First-principles data

[DFT (LDA)] Ge2N4Si (Pm): computed widest gap near the Fermi level = 3.003 eV, computed gap between filled and empty levels = 3.003 eV
[r2SCAN0] Ge2SbScTe5 (P3m1), neutral Sb_Sc defect, supercell of 36 atoms: computed widest gap near the Fermi level = 1.457 eV, computed gap between filled and empty levels = 1.457 eV